Ti₃AlC₂ (0001)/ZrTe₃ (001) stack by r2SCAN+rVV10 => work of separation 2.52 J/m², shortest distance across 2.71 Å, contact potential -0.02 eV
TiCr2 on SiGe(001) by DFT-r2SCAN => interface energy 0.09 J/m²
AgAlTe₂ (101)/CdTe (110) stack by r2SCAN+rVV10 => work of separation 0.25 J/m², shortest distance across 2.72 Å, interface dipole 0.03 eV
Im-3m Mo(110) on F-43m AlSb(110) by r2SCAN+rVV10 => shortest distance across 2.58 Å, interface dipole 0.63 eV
W₅Si₃ (100)/AlGaN₂ (010) [wurtzite (10-10)] stack by r2SCAN+rVV10 (remark: this method failed a lab check: work of separation) => work of separation 1.92 J/m²
In in place of Ge or Si at the interface of Ti5Si3(0001) on Si0.5Ge0.5(111), 1.88×10¹⁴ per cm² by DFT-HSE06 (remark: another sort of site lies lower; an idealized interface; the same calculation in r2SCAN failed its lab check) => shift of the electron barrier (doped less clean) 0.07 eV
MgSe (100)/CdCN₂ (01-12) stack by r2SCAN+rVV10 => work of separation 0.58 J/m², shortest distance across 2.23 Å, interface dipole 1.02 eV
P4/nmm AgLaOS(103) on P-3m1 AgScSe2(10-14) by r2SCAN+rVV10 with HSE06 band edges => valence offset (film less substrate) -0.83 eV, conduction offset (film less substrate) 0.21 eV
F-43m GaAs(100) on I4mm Pb2ZrTiO6(110) [perovskite (100)] by r2SCAN+rVV10 => work of separation 1.22 J/m², shortest distance across 1.88 Å, interface dipole 1.07 eV
Mo (110) on top of wurtzite-type ZnO (10−10) by r2SCAN+rVV10 => spacing 2.03 Å
Si (111) contacted by Mo₅Si₃, with B segregated at the interface by r2SCAN with HSE06 band edges (remark: this method failed its lab check) => electron barrier 0.62 eV, hole barrier 0.50 eV
MgTiO₃/GaN interface by r2SCAN with hybrid band edges (remark: a learned potential made the glass) => hole barrier 1.194 eV
largely disordered MgV on amorphous HfO2 by DFT-r2SCAN (remark: a learned potential made the glass) => work function of the parted electrode 3.513 eV, unrelaxed work of separation 2.627 J/m²
MgGeP₂ (110) on top of Sr₂B₂O₅ (001) by r2SCAN+rVV10 with HSE06 band edges => valence offset (film less substrate) 3.57 eV, conduction offset (film less substrate) -0.51 eV
interface of β-Al₁.₅In₀.₂₅Ga₀.₂₅O₃ with β-Ga₁.₅Al₀.₅O₃ on β-Al₁.₅In₀.₂₅Ga₀.₂₅O₃(−201) by a dielectric-dependent hybrid+SOC (remark: this method failed a lab check: barrier for holes) => hole barrier from the first layer into the second -0.096 eV
interface of AlSb with Ga₀.₁₂₅Al₀.₈₇₅Sb on AlSb(001) by HSE06+SOC => electron barrier from the first layer into the second -0.013 eV, hole barrier from the first layer into the second -0.066 eV, computed first layer's gap 1.543 eV, computed second layer's gap 1.465 eV